Simulation summary

Within LDA on r²SCAN+rVV10 geometries, a free-standing (010) slab of polar orthorhombic (Pca21) Hf₀.₅Zr₀.₅O₂ with 6 cation layers (polar axis c, Hf and Zr in alternate planes, 2×1 cell, bare, doped with 2 N for O and 1 O vacancy per 53 Å² cell, dopants in the second cation layer) (remark: the same calculation in r2SCAN+rVV10 missed its lab check; the doped film is only metastable with the dopants in the middle; includes a rearrangement of a face with the dopants in the middle) is found to have a dopant segregation energy with respect to the film centre (negative if favourable) of -0.122 eV per N.